- CuAuGa<sub>2</sub>S<sub>4</sub> in I-4, no. 82: HSE06 + SOC intrinsic thermopower at 900 K with a scattering rate proportional to the density of states -874 uV/K
- open-framework Si (Si24) in Cmcm, no. 63: r2SCAN + SOC (remark: The undoped crystal's own electrons and holes change the coefficient by 10 μV/K or more up to 10¹⁹ per cm³ at 900 K, and the second set's often at heavier doping and lower temperature too. Those values hang on the gap, and on giving electrons and holes the same relaxation time. r2SCAN usually makes a gap too narrow. HSE06 gives these bands a gap of 1.03 eV) intrinsic thermopower at 600 K with a scattering rate proportional to the density of states 379 uV/K, intrinsic thermopower at 900 K with a scattering rate proportional to the density of states 244 uV/K
- ordered Mg<sub>0.8</sub>Hg<sub>0.2</sub>S in R3m, no. 160: r2SCAN + SOC intrinsic thermopower at 900 K with a scattering rate proportional to the density of states -907 uV/K
- InGeS<sub>3</sub> in C2/m, no. 12: r2SCAN + SOC (remark: The undoped crystal's own electrons and holes change the coefficient by 10 μV/K or more up to 10¹⁹ per cm³ at 900 K, and the second set's often at heavier doping and lower temperature too. Those values hang on the gap, and on giving electrons and holes the same relaxation time. r2SCAN usually makes a gap too narrow. HSE06 gives these bands a gap of 1.41 eV) intrinsic thermopower at 600 K with a scattering rate proportional to the density of states -767 uV/K, intrinsic thermopower at 900 K with a scattering rate proportional to the density of states -533 uV/K
- ScAlCO in P63mc: r2SCAN + SOC intrinsic thermopower at 900 K with a scattering rate proportional to the density of states -22 uV/K
- Ag<sub>2</sub>HgSnTeSe<sub>3</sub> in Cm, no. 8: r2SCAN + SOC (remark: The undoped crystal's own electrons and holes change the coefficient by 10 μV/K or more up to 10¹⁹ per cm³ at 300 K, up to 10²⁰ at 600 K and up to 10²⁰ at 900 K, and the second set's often at heavier doping and lower temperature too. Those values, of which some even have their sign reversed, hang on the gap, and on giving electrons and holes the same relaxation time. r2SCAN can close a real gap. HSE06 gives these bands a gap of 0.23 eV) intrinsic thermopower at 300 K with a scattering rate proportional to the density of states -107 uV/K, intrinsic thermopower at 600 K with a scattering rate proportional to the density of states -72 uV/K, intrinsic thermopower at 900 K with a scattering rate proportional to the density of states -52 uV/K
- ZnIn<sub>2</sub>TeSe<sub>3</sub> in P1, no. 1: HSE06 + SOC intrinsic thermopower at 900 K with a scattering rate proportional to the density of states -848 uV/K
- Ge in P43212: HSE06 + SOC intrinsic thermopower at 600 K with a scattering rate proportional to the density of states -740 uV/K, intrinsic thermopower at 900 K with a scattering rate proportional to the density of states -487 uV/K
- WSeS in P-3m1: r2SCAN + SOC (remark: The undoped crystal's own electrons and holes change the coefficient by 10 μV/K or more up to 10¹⁸ per cm³ at 900 K, and the second set's often at heavier doping and lower temperature too. Those values hang on the gap, and on giving electrons and holes the same relaxation time. r2SCAN usually makes a gap too narrow. HSE06 gives these bands a gap of 1.33 eV) intrinsic thermopower at 600 K with a scattering rate proportional to the density of states 398 uV/K, intrinsic thermopower at 900 K with a scattering rate proportional to the density of states 320 uV/K
- Sb<sub>2</sub>Se<sub>3</sub> in R-3c, no. 167: HSE06 + SOC intrinsic thermopower at 300 K with a scattering rate proportional to the density of states 401 uV/K, intrinsic thermopower at 600 K with a scattering rate proportional to the density of states 245 uV/K, intrinsic thermopower at 900 K with a scattering rate proportional to the density of states 184 uV/K
- Sr2CuZn2P3 in P63/mmc: HSE06 + SOC intrinsic thermopower at 600 K with a scattering rate proportional to the density of states 423 uV/K, intrinsic thermopower at 900 K with a scattering rate proportional to the density of states 350 uV/K
- PdSiSe3 in C2/m: r2SCAN + SOC (remark: The undoped crystal's own electrons and holes change the coefficient by 10 μV/K or more up to 10¹⁸ per cm³ at 900 K, and the second set's often at heavier doping and lower temperature too. Those values hang on the gap, and on giving electrons and holes the same relaxation time. r2SCAN usually makes a gap too narrow. HSE06 gives these bands a gap of 1.82 eV) intrinsic thermopower at 600 K with a scattering rate proportional to the density of states -906 uV/K, intrinsic thermopower at 900 K with a scattering rate proportional to the density of states -616 uV/K
- BaSr<sub>2</sub>As<sub>2</sub> in P-3m1, no. 164: r2SCAN + SOC intrinsic thermopower at 900 K with a scattering rate proportional to the density of states -928 uV/K
- BaBi<sub>2</sub>Nb<sub>2</sub>O<sub>9</sub> in I4/mmm, no. 139: r2SCAN + SOC intrinsic thermopower at 900 K with a scattering rate proportional to the density of states -1030 uV/K
- Sn<sub>3</sub>SeS<sub>3</sub> in P2<sub>1</sub>/m, no. 11: HSE06 + SOC intrinsic thermopower at 300 K with a scattering rate proportional to the density of states -205 uV/K, intrinsic thermopower at 600 K with a scattering rate proportional to the density of states -21 uV/K, intrinsic thermopower at 900 K with a scattering rate proportional to the density of states 55 uV/K
- BiInO<sub>4</sub> in P2/c, no. 13: r2SCAN + SOC (remark: The undoped crystal's own electrons and holes change the coefficient by 10 μV/K or more up to 10¹⁹ per cm³ at 300 K, up to 10²⁰ at 600 K and up to 10²¹ at 900 K, and the second set's often at heavier doping and lower temperature too. Those values, of which some even have their sign reversed, hang on the gap, and on giving electrons and holes the same relaxation time. r2SCAN usually makes a gap too narrow. HSE06 gives these bands a gap of 1.16 eV) intrinsic thermopower at 300 K with a scattering rate proportional to the density of states -323 uV/K, intrinsic thermopower at 600 K with a scattering rate proportional to the density of states -134 uV/K, intrinsic thermopower at 900 K with a scattering rate proportional to the density of states -90 uV/K